First-principles data

compound, space group, system, functional, remark, result
AlGaSr₂Se₅, #36, "substitutional Li on the Sr site, site 4a at 0 0.12 0", hybrid DFT (HSE06), further charges may be stable, transition level above valence band (+1/0) 0.09 eV; transition level below conduction band (+1/0) 2.18 eV; transition level above valence band (0/-1) 0.30 eV; transition level below conduction band (0/-1) 1.96 eV
Cd₃HgSe₄, #215, Se on the Cd site, r2SCAN+rVV10 with HSE06 band edges, -, unpaired electrons (charge +2) 0.00; unpaired electrons (charge +1) 1; unpaired electrons (charge 0) 0.00